Calculated properties

## BaSrSi4 (I-4m2), (100) surface, 4.5 Å film
GGA-PBEsol results
surface energy γ: 0.84 J/m^2

## ordered HgSe0.5Te0.5 (P3m1), (11-20) slab, 4.4-Å-thick slab
LDA results
surface energy γ: 0.20 J/m^2

## rock-salt PbTe (Fm-3m), (110) surface, 11.5 Å film
r²SCAN results
remark: doubtful: it includes the strain energy of another functional's geometry
surface energy γ: 0.41 J/m^2

## IrCoSi4 (P4/mmm), (101) surface, 6.4 Å film
GGA-PBE results
surface energy γ: 1.12 J/m^2

## YSc2AlN4 (C2/m), (010) surface, 6.4 Å film
GGA-PBEsol results
remark: doubtful: it includes the strain energy of another functional's geometry
surface energy γ: 2.31 J/m^2

## hcp Sc, (10-11) slab, 5.0-Å-thick slab
SevenNet-l3i5 (machine-learned potential) results
surface energy γ: 0.85 J/m^2

## ordered Hf0.5Zr0.5N (P4/mmm), (110) slab, 9.1-Å-thick slab
GGA-PBE results
surface energy γ: 1.49 J/m^2

## PdSi (P213), (001) slab, 4.8-Å-thick slab
GGA-PBEsol results
surface energy γ: 0.81 J/m^2

## ordered Ta0.5Nb1.5VC3 (C2/m), (100) slab, 13.8-Å-thick slab
GGA-PBEsol results
surface energy γ: 3.28 J/m^2

## Ge2Sb2Te5 (Cm), (010) slab, 9.0-Å-thick slab
PET-OMat-S (machine-learned potential) results
surface energy γ: 0.14 J/m^2

## ordered In0.5Ga0.25Al0.25N (P3m1), (11-20) slab, 6.7-Å-thick slab
TPSS results
remark: doubtful: it includes the strain energy of another functional's geometry
surface energy γ: 1.29 J/m^2

## thortveitite-type Mg2As2O7, (110) slab, 5.2-Å-thick slab
r²SCAN results
remark: doubtful: it includes the strain energy of another functional's geometry
surface energy γ: 0.74 J/m^2

## C49 ZrSi2, (110) slab, 7.1-Å-thick slab
GGA-PBE results
remark: doubtful: it includes the strain energy of another functional's geometry
surface energy γ: 1.84 J/m^2

## ordered CuIn0.5Ga0.5O2 (P-3m1), (11-20) slab, 6.3-Å-thick slab
MACE-MPA-0 (machine-learned potential) results
surface energy γ: 0.64 J/m^2

## InAl2AsSb2 (Cm), (010) slab, 8.7-Å-thick slab
GGA-PBE results
surface energy γ: 0.47 J/m^2

## rocksalt SnSe (Fm-3m), (001) slab, 15.1-Å-thick slab
PET-OMat-S (machine-learned potential) results
surface energy γ: 0.14 J/m^2